Computed values

Compound & Space group & System & Theory & Remark & Result \\
\hline
Li1 Na1 Se4 Y2 & C2/m, no. 12 & (010) slab, 10.1-Å-thick slab & vdW-DF2 & doubtful: it includes the strain energy of another functional's geometry & surface formation energy 0.8 J/m2 \\
Fe3PtPdNi & Amm2 & Co substituting for Fe (next to 4 Fe, 2 Ni, 2 Pd and 4 Pt), 1 in 18 & DFT (PBEsol) & - & energy of substitution 0.1 eV \\
Cd1 Mg1 O4 Zn2 & Cm, no. 8 & (010) slab, 8.3-Å-thick slab & PBE+D3(BJ) & - & calculated bandgap 1.5 eV \\
CaCuF4 & I4/mcm & O substituting for F, 1 in 16 & TASK & - & calculated widest band gap in the vicinity of the Fermi level 5.070 eV; calculated HOMO-LUMO energy gap ΔEHL 0.531 eV \\